First-principles data

r²SCAN predicts that monoclinic ZrO2 (P21/c) (at 600 K) has a frequency below which heat is carried in 100 nm grains (50%) of 118 cm-1 and a frequency below which heat is carried in 100 nm grains (90%) of 400 cm-1.

r²SCAN+rVV10 gives CuSr2O2Br2 (I4/mmm, #139) (at a temperature of 300 K) a cubic forces at classical thermal displacements percent of harmonic of 18, a four phonon percent of heat carrying phonons scattering of 7 and a tunnelling percent of conductivity of 3.

HSE predicts that In3AsSe6 (P-1, #2) has an electronic permittivity of 8.21, a refractive index of 2.87, a birefringence of 0.256, a reflectance below the gap of 0.233 and an electronic polarisability of 46.0 Å³ per formula unit.

r²SCAN+U predicts that Mg2NiO3 (Immm) has a formation energy of -2.5 eV per atom.